- Ag5PS4Cl2 in Amm2, +1.6% biaxial strain in the (010) plane: PBE hole mass (harmonic mean over directions) 1.415 m_e, energy relative to the unstrained cell 1.673 meV/atom, mean in-plane stress, positive in tension 0.807 GPa
- CuGaPCl in I2₁2₁2₁, -1% (001) biaxial strain: PBE hole mass (harmonic mean over directions) 0.675 m_e, energy relative to the unstrained cell 1.026 meV/atom, mean in-plane stress, positive in tension -0.633 GPa